Crystal, Space group, Theory, Theoretical band gap [eV]
Ge3SnSi4, Cm, OFR2, 0.58